ordered Hg0.5Cd0.5O [C2/m]
functional: DFT-r2SCAN
rigidity modulus: 14 GPa
Young's modulus E: 39 GPa

AgHCl3 [Pnma]
functional: DFT-r2SCAN
E_f: -0.52 eV atom⁻¹